hexagonal Ti2Zn intermetallic (P6_3/mmc, No. 194) / HSE / computed band gap 0.00 eV
trigonal calcium copper telluride CaCu2Te2 (P-3m1, No. 164) / DD-r2SCANH / computed band gap 1.85 eV
orthorhombic AgCu3 intermetallic (Pmmm, No. 47) / PBEsol+SOC / computed band gap 0.00 eV
Cd5SSeTe3 (R3m), -0.8% uniaxial strain along [0001] / r2SCAN+rVV10 / computed band gap 0.56 eV
cubic zirconium cobalt boride ZrCo3B (Pm-3m, No. 221), constrained to the ZrRh3B lattice / HSE12s / computed band gap 0.00 eV
hexagonal niobium telluride NbTe (P6_3/mmc, No. 194) / r²SCAN / computed band gap 0.00 eV
hexagonal lithium copper germanide LiCu6Ge (P-6m2, No. 187) / GGA-PBEsol / computed band gap 0.00 eV
hexagonal Ti2PtPdIn2 intermetallic (P-6m2, No. 187) / vdW-DF / computed band gap 0.00 eV
LuTaO4 (P2/c), +0.8% uniaxial strain along [010] / GGA-PBEsol / computed band gap 4.08 eV
rhombohedral Mg2Cd3STe4 (R3m, No. 160) / HSE / computed band gap 1.31 eV
trigonal zinc hafnium nitride ZnHfN2 (P3m1, No. 156), uniaxial [0001] strain of +3% / DD-r2SCANH / computed band gap 3.32 eV
LaNiBN (P4/nmm) / DFT-LDA / computed band gap 0.00 eV; vs expt.: band gap 0 eV (a metal, no gap)
orthorhombic Zn4MgSe4Te (Imm2, No. 44) / GW (G0W0 from HSE06) / computed band gap 2.68 eV
orthorhombic Al3InN3P (Amm2, No. 38) / HISS / computed band gap 0.00 eV
tetragonal CdZrNi2 intermetallic (P4/mmm, No. 123) / TPSS / computed band gap 0.00 eV
face-centered cubic Ru / HSE / computed band gap 0.00 eV; vs expt.: Ru (phase not stated): band gap 0 eV (a metal, no gap)